H2(ads) → 2 H(ads) on Mo(110) covered with 1.8 CH2CHCH2 nm⁻², surface cell area 1.12 nm² by r2SCAN+rVV10//rev-vdW-DF2 (remark: the same calculation in rev-vdW-DF2 missed its lab check on clean surfaces' barriers) → activation energy from the adsorbed reactant 0.01 eV, reverse activation barrier from the separately adsorbed products 1.24 eV, apparent activation energy relative to the gas-phase reactant -0.48 eV, difference in gas-referenced transition-state energy between the covered and clean surfaces (covered − clean) -0.03 eV
the reaction H2O* → OH* + H* on Al/Co-terminated CoAl(110) by rev-vdW-DF2 (remark: this method missed its lab check) → activation energy from the adsorbed reactant 0.48 eV, apparent activation energy relative to the gas-phase reactant 0.03 eV
Al(CH2CHCH2)I(ads) → Al(CH2CHCH2)(ads) + I(ads) on RhAl(110) with mixed Al/Rh termination by r2SCAN+rVV10//rev-vdW-DF2 (remark: the same calculation in rev-vdW-DF2 missed its lab check; DFT didn't follow the whole path) → activation energy from the adsorbed reactant 0.09 eV
reaction Ru(EtCp)(dmpd)* → Ru(cyclo[C(CHCH3)CHCHCHCH])(dmpd)* + H* on Ru(0001) precovered with 7.5 NH per nm², 1.59 nm² cell, dmpd: 2,4-dimethylpentadienyl by RPBE//rev-vdW-DF2 (remark: the reactant is unbound in this method, so this means little) → activation energy from the adsorbed reactant 1.60 eV
the reaction CHOH* → COH* + H* on Si-terminated hexagonal MoSi2(10-11) by rev-vdW-DF2 (remark: this method missed its lab check; the barrier may be too low, as DFT didn't follow the whole path) → activation energy from the adsorbed reactant 0.76 eV
Rh(CH2CHCH2)3(a) → Rh(CH2CHCH2)2(a) + CH2CHCH2(a) on the rhodium (211) surface by rev-vdW-DF2 (remark: this method missed its lab check; it probably has a faster way to split; DFT didn't follow the whole path) → activation energy from the adsorbed reactant 0.19 eV, apparent activation energy relative to the gas-phase reactant -4.11 eV
loss of one Cl atom from adsorbed SiCl3F to the surface, forming SiCl2F* and Cl*, on Si-terminated NiSi2(111) by r2SCAN+rVV10//rev-vdW-DF2 (remark: the same calculation in rev-vdW-DF2 missed its lab check) → activation energy from the adsorbed reactant 0.87 eV, apparent activation energy relative to the gas-phase reactant 0.46 eV
the reaction Al(CH3CH(CH2)CH3)* → Al* + CH3CH(CH2)CH3* on Al/Sc-terminated Al3Sc(111) precovered with 13.8 Al per nm², 1.16 nm² cell by r2SCAN+rVV10//rev-vdW-DF2 (remark: the same calculation in rev-vdW-DF2 missed its lab check on clean surfaces' barriers) → activation energy from the adsorbed reactant 1.03 eV, reverse activation barrier from the separately adsorbed products 0.56 eV, difference in gas-referenced transition-state energy between the covered and clean surfaces (covered − clean) 0.08 eV